At the HISS level, cubic BaSrCuAg (F-43m, #216) shows an elastic constant C44 of 11.94 GPa, a Poisson's ratio (Hill average) of 0.271, a longitudinal speed of sound in a polycrystal of 2.811 km/s, a transverse speed of sound in a polycrystal of 1.576 km/s and an elastic Debye temperature of 164.5 K.